largely disordered W₃La electrode on amorphous ZrO₂ by r2SCAN with HSE06 band edges (remark: a learned potential made the glass; doubtful) → Schottky barrier to the valence band 4.357 eV
crystalline Zr₃MoN₄ electrode on amorphous HfO₂ by r2SCAN with HSE06 band edges (remark: a learned potential made the glass; doubtful) → Schottky barrier to the valence band 4.388 eV
crystalline NbAlC2 on amorphous Al2O3 with 2 O/nm² between them by r2SCAN with HSE06 band edges (remark: a learned potential made the glass; doubtful) → Schottky barrier to the valence band 4.726 eV
amorphous P₀.₇Ga₀.₃O₁.₈₉N₀.₂₁ on top of 4H-SiC by r2SCAN with hybrid band edges (remark: a learned potential made the glass) → hole barrier height 1.432 eV
amorphous Sc0.9B0.1O1.5 on 4H-SiC by r2SCAN with hybrid band edges (remark: a learned potential made the glass) → hole barrier height 2.299 eV
crystalline HfW electrode on amorphous ZrO₂ by r2SCAN with HSE06 band edges (remark: a learned potential made the glass; doubtful) → Schottky barrier to the valence band 4.257 eV
crystalline Ru₃Pd electrode on amorphous ZrO₂, with 4.5 interfacial O atoms per nm² by r2SCAN with HSE06 band edges (remark: a learned potential made the glass; doubtful) → Schottky barrier to the valence band 2.846 eV
Co₃Sr electrode on amorphous Al₂O₃ by r2SCAN with HSE06 band edges (remark: a learned potential made the glass; doubtful) → Schottky barrier to the valence band 5.097 eV
crystalline Hf₃WC₄ electrode on amorphous Al₂O₃, with 2 interfacial O atoms per nm² by r2SCAN with HSE06 band edges (remark: a learned potential made the glass; doubtful) → Schottky barrier to the valence band 3.371 eV
crystalline IrNb electrode on amorphous Al₂O₃, with 7 interfacial O atoms per nm² by r2SCAN with HSE06 band edges (remark: a learned potential made the glass; doubtful) → Schottky barrier to the valence band 3.74 eV
Nb₃Al electrode on amorphous HfSiO₄ by r2SCAN with HSE06 band edges (remark: a learned potential made the glass; doubtful) → Schottky barrier to the valence band 4.799 eV
crystalline MoTaC₂ electrode on amorphous HfO₂, with 7 interfacial O atoms per nm² by r2SCAN with HSE06 band edges (remark: a learned potential made the glass; doubtful) → Schottky barrier to the valence band 3.61 eV
amorphous Be₀.₉Ti₀.₁O₀.₉₄N₀.₁ on top of GaN by r2SCAN with hybrid band edges (remark: a learned potential made the glass) → hole barrier height 1.164 eV
crystalline Hf₃Nb electrode on amorphous ZrO₂, with 7 interfacial O atoms per nm² by r2SCAN with HSE06 band edges (remark: a learned potential made the glass; doubtful) → Schottky barrier to the valence band 4.372 eV
crystalline PdV electrode on amorphous Al₂O₃, with 4.5 interfacial O atoms per nm² by r2SCAN with HSE06 band edges (remark: a learned potential made the glass; doubtful) → Schottky barrier to the valence band 3.454 eV
monolayer Bi2Se3 on Rh(100) by r2SCAN+rVV10 with HSE06 band edges (remark: the sheet didn't stay whole; this method failed a lab check: a barrier's change between two contacts, against spectra) → Schottky barrier to the valence band 1.446 eV
Y₃Sb electrode on amorphous HfO₂ by r2SCAN with HSE06 band edges (remark: a learned potential made the glass; doubtful) → Schottky barrier to the valence band 4.595 eV
Ni3Ir on amorphous Al2O3 by r2SCAN with HSE06 band edges (remark: a learned potential made the glass; doubtful) → Schottky barrier to the valence band 3.934 eV
amorphous Hf₀.₇Ca₀.₃O₁.₇ on top of 4H-SiC by r2SCAN with hybrid band edges (remark: a learned potential made the glass) → hole barrier height 2.38 eV
amorphous Ca0.7Al0.3O0.99N0.11 on GaN by r2SCAN with hybrid band edges (remark: a learned potential made the glass) → hole barrier height 0.115 eV
Nb3Al on amorphous Al2O3 by r2SCAN with HSE06 band edges (remark: a learned potential made the glass; doubtful) → Schottky barrier to the valence band 4.451 eV
crystalline TaV electrode on amorphous HfO₂, with 2 interfacial O atoms per nm² by r2SCAN with HSE06 band edges (remark: a learned potential made the glass; doubtful) → Schottky barrier to the valence band 4.097 eV
amorphous La₀.₈Ti₀.₂O₁.₆ on top of GaN by r2SCAN with hybrid band edges (remark: a learned potential made the glass) → hole barrier height 0.466 eV
Ti (101̄1)–monolayer PbI₂ interface by r2SCAN+rVV10 with HSE06 band edges (remark: the sheet didn't stay whole; this method failed a lab check: a barrier's change between two contacts, against spectra) → Schottky barrier to the valence band 1.021 eV